First-principles data

[HSE03] orthorhombic ordered Hf0.5Ti1.5Ga(110) slab [Pmc2_1, No. 26], 9.5 Å slab (remark: doubtful: it includes the strain energy of another functional's geometry): surface formation energy = 2.08 J m-2
[optB88-vdW] V2NbTa2C5 [I4/mmm], (110) surface, 6.5 Å film (remark: doubtful: it includes the strain energy of another functional's geometry): surface formation energy = 1.64 J m-2
[PET-OMat-S (machine-learned potential)] B19 AuTi(100) slab [Pmma, No. 51], 18.4 Å slab: surface formation energy = 1.42 J m-2
[r2SCAN+D3(BJ)-ATM] orthorhombic Ga2NP(110) slab [Pmc2_1, No. 26], 12.1 Å slab: surface formation energy = 0.89 J m-2
[DFT-LDA] In3P2As [Pmn21], (100) surface, 8.4 Å film (remark: doubtful: it includes the strain energy of another functional's geometry): surface formation energy = 0.74 J m-2
[HISS] trigonal AlCr2(10-10) slab [P-3m1, No. 164], 7.0 Å slab (remark: doubtful: it includes the strain energy of another functional's geometry): surface formation energy = 3.77 J m-2
[SevenNet-0 (machine-learned potential)] CoNi4Cu3 [P3m1], (11-20) surface, 3.7 Å film: surface formation energy = 1.91 J m-2
[mBEEF] CsIF [I4/mmm], (110) surface, 12.3 Å film (remark: doubtful: it includes the strain energy of another functional's geometry): surface formation energy = 0.08 J m-2
[DFT-LDA] Sc4FeAl3 [P4/mmm], (110) surface, 11.3 Å film (remark: doubtful: it includes the strain energy of another functional's geometry): surface formation energy = 1.75 J m-2
[r²SCAN] tetragonal ordered HgS0.5Te0.5(110) slab [I-42d, No. 122], 6.6 Å slab: surface formation energy = 0.21 J m-2
[PET-OMat-S (machine-learned potential)] orthorhombic AuInPd3(100) slab [Cmcm, No. 63], 9.2 Å slab: surface formation energy = 1.04 J m-2
[GGA-PBEsol] MgZrPdAg [F-43m], (110) surface, 4.6 Å film: surface formation energy = 1.38 J m-2
[PBEsol+SOC] tetragonal neptunium diarsenide(100) slab [P4/nmm, No. 129], 9.8 Å slab: surface formation energy = 1.45 J m-2
[r²SCAN] rhombohedral CMn2Zn(11-20) slab [R-3m, No. 166], 8.4 Å slab (remark: doubtful): surface formation energy = 2.02 J m-2
[OFR2] tetragonal CrV7(100) slab [I4/mmm, No. 139], 10.4 Å slab (remark: doubtful: it includes the strain energy of another functional's geometry): surface formation energy = 2.69 J m-2
[r²SCAN] orthorhombic AuInLa(010) slab [Pnma, No. 62], 9.6 Å slab: surface formation energy = 0.95 J m-2